Task: estimate the PBEsol+D3 result for AuAlS2 [P63/mmc].
Answer: enthalpy of formation -0.8 eV atom⁻¹

Task: estimate the DFT-LDA result for ScInGaN3 [C2/m].
Answer: enthalpy of formation -0.8 eV atom⁻¹

Task: estimate the MACE-MPA-0 (machine-learned potential) result for Zr6SiGeO16 [C2].
Answer: enthalpy of formation -3.2 eV atom⁻¹

Q: What does SevenNet-0 (machine-learned potential) give for Rb2ThF6 [P-62m]?
A: The enthalpy of formation is -3.6 eV atom⁻¹.

Task: estimate the optB88-vdW result for GePb4C [P3m1].
Answer: enthalpy of formation 0.5 eV atom⁻¹

Task: estimate the DFT-LDA result for ordered MgS0.25Se0.75 [Cm].
Answer: enthalpy of formation -1.2 eV atom⁻¹

Task: estimate the RPBE result for W2MoO9 [P4/mmm] (remark: doubtful: it includes the strain energy of another functional's geometry).
Answer: enthalpy of formation -1.9 eV atom⁻¹

Task: estimate the DFT (PBE) result for Ge8S2Se3Te3 [Pmm2].
Answer: enthalpy of formation -0.1 eV atom⁻¹

Task: estimate the SevenNet-l3i5 (machine-learned potential) result for Pb3Zn2S3Se2 [R3m].
Answer: enthalpy of formation -0.5 eV atom⁻¹

Q: What does RPBE give for rock-salt lithium fluoride?
A: The enthalpy of formation is -2.9 eV atom⁻¹.
Experimentally, it has a formation enthalpy of -616 kJ/mol (298 K).

Task: estimate the DFT-LDA result for TaNb2C3 [P-6m2] (remark: doubtful: it includes the strain energy of another functional's geometry).
Answer: enthalpy of formation -0.2 eV atom⁻¹

Q: What does DFT (PBEsol) give for Ti3C2 MXene [P63/mmc]?
A: The enthalpy of formation is -0.8 eV atom⁻¹.